Simulation summary

Within rev-vdW-DF2, atomic O adsorbed on Rh(111) is found to have a d_min(O–Rh), adsorbate O to surface Rh of 1.98 Å.